carborundum (P6₃/mmc, No. 194) by PET-OMat-S (machine-learned potential) => ΔE (vs. R3m phase) 787.7 meV atom⁻¹